Simulation summary

compound	case	method	remark	log10 of the uptake rate on Cu(111) over that on SiOCH (150 °C)	log10 of the uptake rate on Cu(111) over that on SiOCH (250 °C)	log10 of the uptake rate on Cu(111) over that on SiOCH (350 °C)
uncovered Cu(111) compared with a SiOCH surrogate, methylated amorphous SiO$_{2}$ carrying 2.8 Si-bound CH$_{3}$ and 1.4 OH per nm²	initial uptake of RuO4 after the inhibitor hexafluoroacetylacetone (enol) (100 Pa; a layer with a one-molecule gap in each cell wherever it stays), precursor gas at 10 Pa	transition-state theory on rev-vdW-DF2//r2SCAN+rVV10 (no better than guessing on published processes)	this method missed its lab check on sticking probabilities; first steps on ideal surfaces, not a film's selectivity; one patch of a glass that a learned potential made; the slab may have a lower form; this approach missed its lab check on selectivity; uptake on Cu(111) may be too high; uptake on SiOCH may be too low	13.8	11.9	10.6